Simulation summary

Task: estimate the DFT (r2SCAN) result for Ti₁₀GaSb₅ in I422, #97.
Answer: electric field gradient Vzz at Ga 8.30 ×10²¹ V/m², ηQ(Ga) 0.00, size of the Ga NMR quadrupolar coupling CQ 34.3 MHz and highest Ga NQR frequency 17.2 MHz